According to r2SCAN ΔSCF, an O atom (neighbours Zn at 1.95 Å (which has 4 O), In at 2.08 Å (5 O), Ga at 2.15 Å (5 O), Zn at 2.18 Å (5 O)) in amorphous indium gallium zinc oxide with an atomic ratio of In:Ga:Zn = 2:1:2 (defect-free, quenched sample 2) (remark: not checked against measurements; a learned potential made the glass) has an O 1s core-level binding energy shift relative to the O average in the defect-free film of -0.70 eV.
According to r2SCAN ΔSCF, an In atom (with a share of the trapped electrons; neighbours O at 2.17, 2.23, 2.25 and 2.35 Å; nearest metal Ga at 2.70 Å; 1.94 Å from the defect) at an O vacancy (charge 0; the missing O was bonded to 1 In, 1 Ga and 1 Zn; nearest metals Ga at 1.5 Å, In at 1.9 Å, Zn at 3.0 Å, Zn at 3.4 Å and Zn at 3.7 Å) in underdense amorphous InGaZnO₄ of density 5.24 g/cm³ (remark: not checked against measurements; a learned potential made the glass) has an In 3d core-level binding energy shift relative to the In average in the defect-free film of 0.20 eV.
According to r2SCAN-D4//ωB97X-D3(BJ), gaseous Si(vinyl)F2 (name: difluoro(vinyl)silicon) (remark: not checked against measurements) has an ionization energy without geometry relaxation of 8.78 eV, an AIE of 7.56 eV, an electron affinity at the fixed neutral geometry of 0.93 eV, an EA_ad of 1.54 eV and a VDE of the anion of 2.20 eV.
At the ωB97M(2)//PBE0-D3(BJ) level, the gas-phase reaction Ta(NEtMe)5 → Ta(NEtMe)4 + NEtMe (remark: not checked against measurements) shows a bond dissociation enthalpy at 298 K of 295.8 kJ mol⁻¹.
According to RPBE, diffusion of the Al vacancy along the (101)[010] symmetric tilt grain boundary in θ-CuAl2 (remark: not checked against measurements; a lower structure of the clean boundary exists) has a [010] migration barrier of 0.59 eV, a [1̄01] migration barrier of 0.59 eV, a migration barrier along the easiest direction, referenced to bulk of 0.08 eV and a migration barrier in the easiest direction minus the bulk's, plus the segregation energy of -0.42 eV.
At the CCSD(T) with measured sublimation enthalpies level, the reaction Mo((CH3)3CN)2Cl2(g) + 5 HCOOH(g) → Mo(s) + 2 CH3CN(g) + 9 HCHO(g) + 2 HCl(g) + H2O(g) shows a heat of reaction at 298 K (ΔH) of 10.10 eV.
According to transition-state theory on optB88-vdW//r2SCAN+rVV10, the reaction Hf(NMe2)4 → C8H23HfN4* + H* (by C-H scission; Hf(NMe2)4 = tetrakis(dimethylamido)hafnium) at a full inhibitor layer of butanethiol (bound by BuSH → C4H9S* + ½ H2; 6.1 per nm²), less one molecule per cell, on Co(0001) (clean surface) (1.47 nm² cell, gas at 10 Pa) (remark: not checked against measurements; a surface atom is drawn up, over an unknown barrier; from a constrained structure, not a true saddle; with estimated vibrations) has an activation energy for reaction out of the adsorbed state from the Arrhenius equation at 250 °C of 3.42 eV, a log10 of the forward rate constant from the adsorbed state (s⁻¹) at 250 °C of -23.0 and a base-10 logarithm of the reactive sticking coefficient, 250 °C of -35.5.
According to transition-state theory on optB88-vdW//r2SCAN+rVV10, the reaction O-H* + Hf(NMe2)4 → O-Hf(NMe2)3* + HNMe2 (Hf(NMe2)4 = tetrakis(dimethylamido)hafnium) at a full inhibitor layer of aniline (bound by aniline + OH* → C6H6N* + H2O; 4.2 per nm²), less one molecule per cell, on Cu2O(100) with 5.6 bridging OH per nm² (a model of copper's native oxide) (1.43 nm² cell, gas at 10 Pa) (remark: not checked against measurements; with estimated vibrations) has a lg(r_net / s⁻¹) per site, competing pathways excluded, T = 150 °C of -11.9, a lg(r_net / s⁻¹) per site, competing pathways excluded, T = 250 °C of -10.9 and a lg(r_net / s⁻¹) per site, competing pathways excluded, T = 350 °C of -10.2.
At the HSE06 level, Cl on N's site in free-standing monolayer h-BN (remark: the conduction band edge is a weakly bound state; such values missed their lab check) shows a (0/-) thermodynamic transition level below the conduction band edge of 0.26 eV.
According to r2SCAN+rVV10, AlMe3 adsorbed on GaN(10-10), with one F on each top Ga and one H on each top N (coverage 1.01 per nm², intact) (remark: not checked against measurements; at best metastable, as a reacted form is lower in r2SCAN+rVV10) has an adsorption energy referenced to half a gas-phase Al2Me6 dimer of -0.58 eV.
At the PBEsol + Landauer transport level, the Σ11 (113)[1-10] symmetric tilt grain boundary in L12 Al3Sc (remark: the same calculation in r2SCAN missed its lab check on pure metals' clean boundaries) shows a RA of 1.72 fΩ m², a mean electron reflectance of 49.6 % and a ballistic Landauer conductance per unit area of 0.2894 ×10¹⁵ S/m².
At the PBE0-D3(BJ)//ωB97X-D3(BJ) level, gaseous GaMe2(OSiH3) (name: dimethyl(siloxo)gallium) (remark: not checked against measurements) shows an ionization energy without geometry relaxation of 9.57 eV, an AIE of 8.99 eV, an EA_ad of 0.29 eV and a VDE of the anion of 1.33 eV.
According to PBE0-D3(BJ) on r2SCAN+rVV10 geometries, the reaction Si-O + H2 → Si-H + H-O of one molecule with one Si-O bond in hydrogen-free a-SiOC containing 9 at.% carbon (Si₄₂C₁₀O₆₄ cell) (at one 1.68 Å bond picked for a low product, with the attacked Si bonded to 3 O and 1 C, and the leaving O to 2 Si at an angle of 125° to the bond) (remark: the glass is a bond-switching model) has a calculated E_g (Γ point, unreacted cell without the molecule) of 7.16 eV, a calculated zone-center band gap of the supercell with the intact molecule next to the reaction site of 7.20 eV, a calculated gamma-point energy gap of the simulation cell at the TS geometry of 7.31 eV and a calculated Γ-point electronic gap of the cell in the reaction's final state of 7.42 eV.
According to r2SCAN + transition-state theory with r2SCAN vibrations, the Al vacancy on Al-terminated C2/m CuAl(110) (ideal cut, lowest-energy termination, cell with β = 125°) (remark: this method missed its lab check on pure metals' adatoms; a lower form of the defect may exist; this ideal face wouldn't be stable in equilibrium; the path runs obliquely to this direction) has a log10[D_d (cm²/s)] across [11̄0] at T = 300 °C of -8.0, a log10 [δ_sD_s (cm³/s)] across [11̄0], 100 °C, stoichiometric compound of -23.0, a log10 [δ_sD_s (cm³/s)] across [11̄0], 300 °C, stoichiometric compound of -18.1 and a log10 [δ_sD_s (cm³/s)] across [11̄0], 400 °C, stoichiometric compound of -16.7.
According to rev-vdW-DF2//r2SCAN+rVV10, the etch step (*N)2SiF2 + HF(g) + NH3(g) → (*N)SiF3 + *NH + NH3(g) (HF breaking the Si-N back bond, with NH3 as the proton's relay; once the site has reacted with 1 HF) on amorphous Si₃N₄ with 4.3 × 10¹⁴ F/cm² and 4.3 × 10¹⁴ NH/cm² (at the Si that starts bonded to F at 1.58, F at 1.58, N at 1.72 and N at 1.74 Å, whose 1.72 Å bond breaks, 1.16 nm² cell) (remark: not checked against measurements; a lower adsorbed state, with the proton already passed, may exist; one patch of a glass that a learned potential made; one site of one small amorphous model; the surface is metastable, as it has a lower form) has a simultaneous adsorption energy of both reactant molecules (below zero when bound) of -1.27 eV.
At the HSE06 on r2SCAN+rVV10 geometries level, a 5-layer stack of WS2 in AbA BcB CaC BcB CaC stacking (sites lettered from the bottom, anions in capitals) (remark: not checked against measurements) shows a Γ-point valence band edge referenced to the upper vacuum level of -5.549 eV, a fraction of the VBM probability density in layer 1 from the bottom of 4 %, a fraction of the VBM probability density in layer 2 from the bottom of 23 %, a fraction of the VBM probability density in layer 3 from the bottom of 41 %, a fraction of the VBM probability density in layer 4 from the bottom of 27 % and a fraction of the VBM probability density in layer 5 from the bottom of 6 %.
At the PBEsol level, the band of the symmetric Hf-Cl stretch of Cl bonded to Hf (one mode per cell) at the reacting site after the step HfCl4 → HfCl3* + Cl* on bare copper (111) substrate (0.9 nm² cell) (remark: such values missed their lab check in r2SCAN+rVV10; the product may have lower forms) shows a ν̃_harm of 359 cm-1.
According to r²SCAN, interstitial N in monoclinic HfO2 [P21/c] (net spin 0 μB at charge +1 and 1 μB at charge 0, in a metastable form at charge +1) (remark: a lower electronic state was found; one vibration describes it poorly; from an extrapolated curve; such values missed their lab check) has a dimensionless Huang–Rhys coupling constant S for the defect relaxing in charge state 0 from its charge +1 geometry of 140.
According to r2SCAN+rVV10 on rescaled rev-vdW-DF2 geometries, F migration toward the Si-terminated (111) face of NiSi₂ from below (2.0 F atoms/nm², from its most stable site up to 2.58 Å deep to that on the surface) (remark: not checked against measurements; a whole plane shifted sideways, so it may depend on the slab's size; a lower route may have been missed) has an E_a (overall, without ZPE) of 0.87 eV.
At the harmonic transition-state theory on optB88-vdW//rev-vdW-DF2 level, the reaction CH3CHCH3* → CH3CCH3* + H* on Si/Ti-terminated C54-TiSi2(131) (axes a < b < c) (remark: the same calculation in rev-vdW-DF2 missed its lab check on barriers) shows a log10 of the forward rate constant in s⁻¹ at 200 °C of 6.0, a log10 of the forward rate constant in s⁻¹ at 300 °C of 7.2, a log10 of the forward rate constant in s⁻¹ at 400 °C of 8.0 and a log10 k_b (s⁻¹ per site, unit coverages) at 300 °C of 8.6.
According to PBEsol ΔSCF on r2SCAN geometries, Ge on Zr's site next to interstitial F in monoclinic ZrO2 [P21/c] (charge -3, atom: F with 3 Zr at 2.20 to 2.65 Å and 6 O at 2.32 to 2.75 Å, part of the defect) (remark: such values missed their lab check, which had only other elements) has a ΔE_B(F 1s) relative to F_O (q = +1) of -2.40 eV.
According to PBEsol + Boltzmann transport, ideal flat Al-terminated RuAl(111) surface in the CsCl-type phase, free of adsorbates (primitive surface cell) (remark: the same calculation in r2SCAN missed its lab check on pure metals) has a diffuse scattering fraction 1 - p (0 for specular scattering) of 0.688, a (ρ − ρ_bulk)·d per surface of a thick film of 7.90 μΩ cm nm, a diffuse fraction (1 − p) for the unrelaxed atomic positions, 0 for mirror-like reflection of 0.661 and a thickness-normalised excess resistivity Δρ·d for one surface of a thick film, 100% diffuse scattering of 11.49 μΩ cm nm.
At the PBEsol level, V_Al–V_Hf complex in HfAl₃ [I4/mmm, #139] (D022 structure) (remark: the same calculation in r2SCAN missed its lab check on diffusion in compounds) shows an effective defect formation energy in the stoichiometric compound at 300 °C of 3.86 eV.
According to PBEsol on r2SCAN+rVV10 geometries, Sr₄Ti₃O₁₀ in the Ruddlesden-Popper structure ((001) film at +0.5% biaxial strain, space group I4/mmm, the ideal Ruddlesden-Popper cell's axes a ≤ b) (remark: not checked against measurements) has an average strontium Born charge along a of 2.46 e, a mean Born charge of strontium in the b direction of 2.46 e, a site-averaged BEC of Sr along c of 2.67 e, an average titanium Born charge along a of 7.09 e, a mean Born charge of titanium in the b direction of 7.09 e and a site-averaged BEC of Ti along c of 6.26 e.
According to r2SCAN+rVV10, m-phase HfO₂ (P21/c) with a titanium content of 9.38% of all cations (stress-free, one quasi-random Hf29Ti3O64 cell) (remark: not checked against measurements) has a Hill-averaged bulk modulus of 187 GPa and a G_H of 100 GPa.
At the LAK on r2SCAN geometries level, an O atom (bonded to 1 Ga and 3 Zn at 1.85 to 2.13 Å) in amorphous indium gallium zinc oxide with an atomic ratio of In:Ga:Zn = 1:3:6 (defect-free, quenched sample 4) (remark: such values missed their lab check; a learned potential made the glass) shows a NQCC C_Q for ¹⁷O of 1.72 MHz.
At the PBEsol level, O at the Σ9 symmetric tilt grain boundary with [11̄0] tilt axis and (114) habit plane in fcc Ir (one solute atom per 1.25 nm²) (remark: only its sign in r2SCAN was checked against measurements; the parted cell's thin grains changed as it relaxed) shows a ΔW_sep per solute atom (Rice-Wang), as-cleaved solute site, negative for embrittlement of -1.44 eV.
At the r2SCAN+rVV10 level, isolated Au atom on substrate-free single-layer h-BN with a 21.8° misorientation tilt boundary of pentagons and heptagons having homonuclear B-B bonds (where it lands from above) shows a Bader charge on the Au atom of -0.28 e, a μ_Au (Hirshfeld) of 0.51 μ_B, a total magnetization of 1 μ_B and a d_min(Au–B) of 2.20 angstrom.
According to r2SCAN+rVV10, antipolar orthorhombic (Pbca) Hf0.5Zr0.5O2 with La on 6.25% of the cation sites and compensating vacancies on 1.56% of the O sites (clamped to the polar phase's (001) plane at -1% biaxial strain, in its own lowest orientation, one quasi-random Hf15Zr15La2O63 cell) has an average volume per cation of 33.65 Å^3 and a σ_∥ (mean in-plane stress, tensile positive) of -2.9 GPa.
At the r2SCAN+rVV10//rev-vdW-DF2 level, the surface reaction AlFI₂_ads → AlFI_ads + I_ads on RhAl(110), Al/Rh termination (remark: the same calculation in rev-vdW-DF2 missed its lab check; a bond is so stretched that an adsorbate may be little more than its pieces) shows an intrinsic activation energy of the surface step, from the adsorbed reactant of 0.25 eV.
At the r²SCAN level, an O atom (bonded to 2 In and 1 Ga at 1.87 to 2.53 Å) in amorphous indium gallium zinc oxide with an atomic ratio of In:Ga:Zn = 2:2:1 (defect-free, quenched sample 5) (remark: such values missed their lab check; a learned potential made the glass) shows a NQCC C_Q for ¹⁷O of 3.41 MHz and a η_Q of 0.73.
At the r²SCAN level, Ir at an Ti site in a-TiB₂ (mean over sites) (remark: not checked against measurements; a learned potential made the glass) shows a formation energy of the substitutional atom, bulk Ir and Ti references of 1.39 eV.